Simulation summary

## MnCoAl [P4/nmm]
PET-OMat-S (machine-learned potential) results
formation energy: -0.3 eV per atom

## Cu2ZnSiSSe3 [Cm], +0.8% (001) biaxial strain
PBE0 results
atomic volume: 21 Å^3/atom

## Zn5Cu4 [I4/mmm]
DFT-r2SCAN results
softest optical mode frequency at q = 0 (negative if unstable): 90.65 cm⁻¹

## MgSn2Bi2 [Cmc2_1]
DFT (LDA) results
remark: doubtful: it includes the strain energy of another functional's geometry
formation energy: -0.1 eV per atom